4H-SiC [P6$_3$mc, No. 186], hafnium substituting for carbon, 4H crystal, +2 charged defects at 1E20 cm^-3, Hf relaxes away from the C h-site, interstitial-like with an adjacent vacancy, no scattering by free electrons or holes, direction-averaged
functional: PBEsol (partly with r2SCAN force constants) + T-matrix and Boltzmann transport
remark: the same calculation in r2SCAN missed its lab check on dopants that give free carriers; the defect's scattering is probably a little low; from a small supercell, whose images affect the defect strongly
lattice thermal conductivity at 300 K with a boundary scattering length of 20 nm: 18.5 W/mK
lattice thermal conductivity at 300 K with a boundary scattering length of 100 nm: 30.6 W/mK
lattice thermal conductivity at 300 K with a boundary scattering length of 1000 nm: 42.5 W/mK